Calculated properties

rev-vdW-DF2 run on WMoO6 (Pm), +3.6% biaxial strain in the (001) plane finished: distance from Mo to its farthest first-shell neighbor = 2.247 angstrom, out-of-plane strain normal to (001) = -4.795 %
PBE run on C5Ta8 (R-3m), uniaxial strain ε = +1.5% along [0001] finished: density of electronic states g(E) within roughly 0.4 eV on either side of the Fermi level = 0.432 states/eV per atom, E(ε) − E(0) = 2.807 meV per atom, σ_uniaxial (tensile > 0) = 4.774 GPa
HSE06 run on BaTiO3 (Amm2) finished: theoretical E_gap = 3.73 eV [measured: BaTiO3 (perovskite, P4mm): band gap 3.3 eV (approximate)]
LDA run on L12 Ag3Au finished: B0 = 152 GPa
PBE run on CsCuO (Cmcm) finished: theoretical E_gap = 1.17 eV
r2SCAN+rVV10 run on HfSeTe (P-6m2), in the MoSeTe lattice finished: density of electronic states g(E) within roughly 0.2 eV on either side of the Fermi level = 0.664 states/eV per atom
MACE-MPA-0 (machine-learned potential) run on HfO8Ti2Zr (Pm), uniaxial strain ε = +1.5% along [010] finished: E(ε) − E(0) = 0.891 meV per atom, σ_uniaxial (tensile > 0) = 1.630 GPa
PET-MAD-S 1.6 (machine-learned potential) run on C4Si4SnTa (R3m) (remark: doubtful: it includes the strain energy of another functional's geometry) finished: E_f = -0.01 eV/atom
PBE run on S2SbScTe (Imm2) finished: mean atomic volume = 32.3 Å³ per atom
LDA run on rhombohedral nickel subsulfide finished: density of electronic states g(E) within roughly 0.2 eV on either side of the Fermi level = 0.381 states/eV per atom
LDA run on As3SeZr2 (P4mm) finished: density of electronic states g(E) within roughly 0.2 eV on either side of the Fermi level = 0.213 states/eV per atom
PBE run on HfN4Si2 (P21/m) (remark: doubtful) finished: mh* (harmonic average over directions) = 1.593 m_0
PBE run on V2WNb2C5 (R-3m) finished: mean atomic volume = 10.2 Å³ per atom
WC run on CaCd4Sb4Sr (P-3m1), -1% isotropic strain within the (0001) plane finished: theoretical E_gap = 0.15 eV
r2SCAN run on Ti8CN3 (P2/m), at 6 GPa finished: mean atomic volume = 12.2 Å³ per atom
rVV10 run on SnGeO2 (P4/nmm), +1.5% biaxial strain in the (001) plane (remark: without LO-TO splitting) finished: maximum zone-center phonon frequency (no LO-TO splitting) = 491 1/cm
optB88-vdW run on ordered TiCl1.5I1.5 (Amm2) finished: total magnetic moment per atom = 0.00 Bohr magnetons per atom
LDA+SOC run on WC-type niobium nitride, uniaxial strain ε = -1% along [0001] finished: density of electronic states g(E) within roughly 0.2 eV on either side of the Fermi level = 0.131 states/eV per atom
r2SCAN run on NbTi (I41/amd) finished: density of electronic states g(E) within roughly 0.2 eV on either side of the Fermi level = 1.554 states/eV per atom
LDA run on N3VW2 (R32), -1.2% isotropic strain within the (0001) plane finished: cell parameter a = 4.802 angstrom, length of lattice vector c = 16.68 angstrom, ρ_calc = 13.77 g/cc, mean nearest-neighbour (NN) spacing = 2.097 angstrom, minimum first-shell distance around V = 2.084 angstrom, distance from V to its farthest first-shell neighbor = 2.098 angstrom
PBEsol run on Cr3P2Ru3 (Pm) finished: density of electronic states g(E) within roughly 0.2 eV on either side of the Fermi level = 0.871 states/eV per atom
PBEsol run on Fe2InO4 (R-3m), FM finished: theoretical E_gap = 0.00 eV
PBE run on Al2NP (Pmc21) finished: E_f = -0.83 eV/atom
PBEsol run on BaNbO6SrZr (F-43m), +0.8% isotropic strain within the (110) plane finished: ρ_calc = 6.039 g/cc, mean nearest-neighbour (NN) spacing = 2.196 angstrom, minimum first-shell distance around Sr = 2.879 angstrom, distance from Sr to its farthest first-shell neighbor = 2.928 angstrom, out-of-plane strain normal to (110) = -0.638 %